Calculated properties

revTPSS gives Cu2VTeS3 (space group Cm, no. 8) (+0.75% biaxial strain parallel to (001)) a density of states within about 0.2 eV of the Fermi level of 0.550 states/eV per atom.
DFT (LDA) predicts that CaAuAgSi2 (space group F222, no. 22) has a density of states within about 0.4 eV of the Fermi level of 0.284 states/eV per atom.
hybrid DFT (HSE06) gives CrN (space group P-6m2) a density of states within about 0.2 eV of the Fermi level of 0.421 states/eV per atom and a mean Fermi velocity of 6.523 10⁵ m/s.
vdW-DF-cx gives Ru3Mo3N4 (space group P4mm, no. 99) (remark: doubtful: it includes the strain energy of another functional's geometry) a formation energy of -0.06 eV per atom.
PET-OMAD-S (machine-learned potential) gives Ba3Se2Te (space group P-3m1, no. 164) an elastic constant C44 of 28.39 GPa, a Poisson's ratio (Hill average) of 0.268, a longitudinal speed of sound in a polycrystal of 3.433 km/s, a transverse speed of sound in a polycrystal of 1.932 km/s and an elastic Debye temperature of 191.5 K.
DFT-PBEsol gives Mg2CdHgSe4 (space group Pm, no. 6) (+0.5% biaxial strain parallel to (100)) (remark: without LO-TO splitting) a highest zone-center phonon of 291 cm⁻¹.
hybrid DFT (HSE06) predicts that TaVPt6 (space group Cmmm, no. 65) (+2.4% biaxial strain parallel to (001)) has a calculated band gap of 0.00 eV.
DFT (r2SCAN) gives HfTiSnO6 (space group P312, no. 149) (at a pressure of 3 GPa) a static dielectric constant of 29.4.
Hartree-Fock+SOC predicts that Mg2SnO4 (space group C2/m, no. 12) has a volume of 12.3 Å³ per atom.
DFT (r2SCAN) gives PtAl3 (space group P-3m1, no. 164) (at the lattice parameters of CuAl3) a density of states within about 0.2 eV of the Fermi level of 0.363 states/eV per atom, a mean Fermi velocity of 8.105 10⁵ m/s, a Drude plasma energy (mean over directions) of 8.034 eV, a Drude plasma energy (in the basal plane) of 7.329 eV, a Drude plasma energy (along c) of 9.285 eV and a resistivity times mean free path, ρλ (mean over directions) of 8.207 10⁻¹⁶ Ω m².
MACE-MPA-0 (machine-learned potential) predicts that La2PtCu (space group Amm2) (-2.4% biaxial strain in the (100) plane) has a volume of 25.0 Å³ per atom.
rMS-RPBEl gives Nb2Mo2SSe7 (space group P3m1, no. 156) a density of states within about 0.4 eV of the Fermi level of 0.386 states/eV per atom.